{"compound": "Ag2MgP2S6", "space_group": "C2/c", "method": "r2SCAN", "static εr": 9}
{"compound": "GdScO3", "space_group": "R-3", "method": "r2SCAN", "average on-site harmonic force constant for gadolinium [N/m]": 235, "average on-site harmonic force constant for scandium [N/m]": 241, "average on-site harmonic force constant for oxygen [N/m]": 163}
{"compound": "trigonal MnInGaF6", "space_group": "P312, trigonal", "method": "r2SCAN+U and HSE06", "remark": "signs depend on the cell's orientation", "piezoelectric constant d14 [pC/N]": 11.3, "piezoelectric constant d22 [pC/N]": -14.5}
{"compound": "monoclinic CuPt2S4", "space_group": "P2/m, monoclinic", "method": "r2SCAN", "hole Fröhlich coupling constant": 0.068, "Frohlich parameter (electron)": 0.038}
{"compound": "monoclinic RbGdW2O8", "space_group": "C2/c, monoclinic", "system": "at T = 600 K", "method": "r2SCAN", "heat-carrier mean free path (median) [nm]": 6.9, "median phonon group velocity (heat-carrying modes) [km s⁻¹]": 2.2, "median τph (heat carriers) [ps]": 3.3}
{"compound": "rhombohedral AlCr2VO6", "space_group": "R3, rhombohedral", "method": "r2SCAN+U", "first moment of the normalized aluminum partial phonon density of states [cm^-1]": 405, "first moment of the normalized chromium partial phonon density of states [cm^-1]": 321, "first moment of the normalized vanadium partial phonon density of states [cm^-1]": 301, "first moment of the normalized oxygen partial phonon density of states [cm^-1]": 495}
{"compound": "Ho2SiO4S", "space_group": "Pbcm", "method": "r2SCAN", "Ho RMS displacement per axis at 0 K [Å]": 0.031, "Si RMS displacement per axis at 0 K [Å]": 0.039, "O RMS displacement per axis at 0 K [Å]": 0.053, "S RMS displacement per axis at 0 K [Å]": 0.052}
{"compound": "1T-PtS2", "space_group": "P-3m1", "system": "at 600 K", "method": "r2SCAN+rVV10", "cubic anharmonicity of the forces at classical thermal amplitudes as a percentage of the harmonic term": 17, "percent of heat-carrying phonon scattering due to four-phonon processes": 8, "coherence contribution to lattice thermal conductivity in percent": 0.00}
{"compound": "Ge2SeS3", "space_group": "Cm", "method": "r2SCAN+rVV10", "slope of ω(P) for the highest-energy phonon [cm-1/GPa]": 4.2, "Grüneisen parameter of the highest-frequency mode": 0.11, "minimum Grüneisen coefficient of vibrational modes with wavenumbers of at least 50 cm-1": -0.3, "K0 [GPa]": 11}
{"compound": "orthorhombic AgMgF3", "space_group": "Pnma, orthorhombic", "method": "r2SCAN", "rms displacement of Ag along the a axis at 298 K [Å]": 0.126, "root-mean-square displacement of silver atoms along b at 298 K [Å]": 0.121, "298 K rms displacement ⟨u_c²⟩^(1/2) of silver atoms [Å]": 0.110, "rms displacement of Mg along the a axis at 298 K [Å]": 0.082, "root-mean-square displacement of magnesium atoms along b at 298 K [Å]": 0.081, "298 K rms displacement ⟨u_c²⟩^(1/2) of magnesium atoms [Å]": 0.081}
{"compound": "TaIrSi", "space_group": "F-43m", "system": "at 300 K", "method": "r2SCAN", "lattice thermal conductivity κL [W/mK]": 50, "lattice thermal conductivity without isotope scattering [W/mK]": 50, "lattice thermal conductivity including grain-boundary scattering (100 nm grains) [W/mK]": 19, "lattice heat diffusivity [mm²/s]": 23, "heat capacity at constant volume (Cv) [MJ/(m³ K)]": 2.18, "anharmonic linewidth/frequency (heat-capacity-weighted, %)": 0.27}
{"compound": "orthorhombic Hf3C2N", "space_group": "Immm, orthorhombic", "method": "r2SCAN", "resistivity ρa at T = 300 K [μΩ cm]": 11, "b-axis resistivity at 300 K [μΩ cm]": 10, "resistivity parallel to c at 300 K [μΩ cm]": 12}
{"compound": "monoclinic CoC6O2N6H8", "space_group": "C2/m, monoclinic", "method": "r2SCAN+rVV10 and HSE06", "remark": "has imaginary modes", "static εr": 4}
{"compound": "cubic Y2MnS4", "space_group": "Fd-3m, cubic", "system": "at T = 600 K", "method": "r2SCAN", "cubic anharmonicity of the forces at classical thermal amplitudes as a percentage of the harmonic term": 27, "percent of heat-carrying phonon scattering due to four-phonon processes": 14, "coherence contribution to lattice thermal conductivity in percent": 7}
{"compound": "Ag2TeO5", "space_group": "Cc", "system": "at 300 K", "method": "r2SCAN", "heat-carrier mean free path (median) [nm]": 4.2, "median phonon group velocity (heat-carrying modes) [km s⁻¹]": 1.9, "median τph (heat carriers) [ps]": 2.8}
{"compound": "monoclinic CuPdTeO6", "space_group": "C2/c, monoclinic", "system": "at T = 600 K", "method": "r2SCAN", "v_median of heat carriers along the axis of smallest κ [km s⁻¹]": 1.6, "median lifetime of heat-carrying phonons along the direction of lowest thermal conductivity [ps]": 5.1}